With LDA, we obtain for K4SeTe (space group R-3m) an electron effective mass of 0.28 m_e.
With HSE06, we obtain for BaSrCrTaO6 (space group F-43m) (at p = 4 GPa) (remark: not the ground state) a calculated band gap of 3.67 eV.
Calculations on the lithium barium arsenide Li4BaAs2 (space group R-3m) with r2SCAN yield a volume of 20.5 Å³/atom.
Experimentally, Si0.5Ge0.5 (alloy, amorphous) has an optical gap of 1.45 eV (film, hydrogenated a-Si,Ge:H, about 50 at.% Ge, glow discharge, Tauc plot). With r2SCAN, we obtain for zinc-blende SiGe (space group F-43m) a calculated band gap of 0.77 eV.